Formula  Symmetry  System  Functional  Remark  Result
ordered NbS1.5Te0.5  -  2D sheet  WC  -  DOS within ~0.2 eV of EF 0.846 states/eV per atom
cubic HfLi4Zn  F-43m  -  HSE06 hybrid DFT  -  DOS within ~0.2 eV of EF 0.246 states/eV per atom
InGaPSb  Pmmm  -  DFT (PBEsol)  -  DOS within ~0.2 eV of EF 0.484 states/eV per atom; mean Fermi speed 8.527 10⁵ m/s
orthorhombic RuPt2NiAl4  Cmmm  +2% biaxial strain in the (010) plane  DFT-LDA  -  DOS within ~0.2 eV of EF 0.458 states/eV per atom
orthorhombic Zr2PdSi2  Immm  at 4.5 GPa  optB88-vdW  -  DOS within ~0.2 eV of EF 0.659 states/eV per atom
hexagonal Zr2SiC  P63/mmc  +1% biaxial strain in the (0001) plane, other dimensions held  AM05  -  DOS within ~0.2 eV of EF 0.371 states/eV per atom
monoclinic Pd2NiSn4  C2/m  -  WC  -  DOS within ~0.2 eV of EF 0.399 states/eV per atom
rhombohedral Ti5Ga2C3  R-3m  -  mBEEF  -  DOS within ~0.2 eV of EF 0.301 states/eV per atom
cubic PtIn7  Fm-3m  -  DFT (PBEsol)  -  DOS within ~0.2 eV of EF 0.501 states/eV per atom
tetragonal Lu3Ru2Al  P4/mmm  -2.4% biaxial strain in the (001) plane  r2SCAN meta-GGA  -  DOS within ~0.2 eV of EF 0.489 states/eV per atom; E_strain 13.82 meV/atom; ⟨σ∥⟩ (tension positive) -4.587 GPa
Cu3Au-type HfIr3  -  at 2 GPa  DFT (PBEsol)  -  DOS within ~0.2 eV of EF 0.678 states/eV per atom; mean Fermi speed 5.116 10⁵ m/s; G_VRH 174.7 GPa; polycrystalline Young's modulus (Hill) 443.5 GPa; C11 470.5 GPa; C12 246.2 GPa
orthorhombic Ti2Sb2TeSe  Imm2  at 1.5 GPa  r2SCAN meta-GGA  -  DOS within ~0.2 eV of EF 0.191 states/eV per atom
rhombohedral ordered AlP0.2As0.8  R-3m  +3.6% uniaxial strain along [0001], other dimensions held  r2SCAN meta-GGA  -  DOS within ~0.2 eV of EF 0.319 states/eV per atom; E_strain 10.84 meV/atom; stress along the uniaxial loading direction (positive for tension) 5.466 GPa
TiCu2Al  P63/mmc  -0.75% biaxial strain in the (0001) plane  r2SCAN meta-GGA  -  DOS within ~0.2 eV of EF 0.409 states/eV per atom; E_strain 1.856 meV/atom; ⟨σ∥⟩ (tension positive) -2.451 GPa
orthorhombic VClBr3  Pmn21  at 0.5 GPa  r²SCAN+D3(BJ)  doubtful: the run may have ended in a false, metastable or unconverged electronic or spin state  DOS within ~0.2 eV of EF 0.894 states/eV per atom; largest atomic spin magnetic moment 1.127 μB
Ti5Te4  I4/m  -  DFT-LDA  -  DOS within ~0.2 eV of EF 1.207 states/eV per atom
Sc2Rh4CdAl  P4/mmm  on the lattice of Sc2Rh4TlAl  vdW-DF3-opt1  -  DOS within ~0.2 eV of EF 0.326 states/eV per atom
TiMoRu2  P4/mmm  +1.6% biaxial strain in the (100) plane  AM05  doubtful: the average over energy may be far from the value at the Fermi level itself, and can even change the other way  DOS within ~0.2 eV of EF 0.787 states/eV per atom
monoclinic La3Si4Sn2  C2/m  -  r2SCAN meta-GGA  -  DOS within ~0.2 eV of EF 0.528 states/eV per atom
tetragonal Fe2Cu4InGa  P4/mmm  -  r2SCAN meta-GGA  -  DOS within ~0.2 eV of EF 0.587 states/eV per atom; spin polarization near EF -51.00 %; largest atomic spin magnetic moment 2.779 μB
Zr4Ru2NiGa  R-3m  -0.8% uniaxial strain along [0001]  DFT (PBEsol)  -  DOS within ~0.2 eV of EF 0.803 states/eV per atom; E_strain 0.490 meV/atom; stress along the uniaxial loading direction (positive for tension) -0.990 GPa
orthorhombic Zr3AlN  Cmcm  +1% uniaxial strain along [010]  r²SCAN+rVV10  -  DOS within ~0.2 eV of EF 0.530 states/eV per atom; E_strain 0.958 meV/atom; stress along the uniaxial loading direction (positive for tension) 1.754 GPa
monoclinic SrCa2YTe4  P2/m  -  r2SCAN meta-GGA  -  DOS within ~0.2 eV of EF 0.304 states/eV per atom; G_VRH 27.32 GPa; polycrystalline Young's modulus (Hill) 67.89 GPa; ν (Hill average) 0.242; longitudinal sound velocity vl (polycrystalline) 4.052 km s⁻¹; transverse acoustic velocity vT in polycrystalline form 2.363 km s⁻¹
monoclinic Mn3AsCl2Br  Pm  -  r2SCAN meta-GGA  -  DOS within ~0.2 eV of EF 0.518 states/eV per atom; spin polarization near EF -81.99 %; largest atomic spin magnetic moment 4.457 μB